Computed values

ZrMo2N4 (C2/c, No. 15) by DFT-r2SCAN => V/N 12 Å³ per atom
CrHfO5 (Pnma, No. 62) by r2SCAN+rVV10 => magnetization M 0.0 μ_B/atom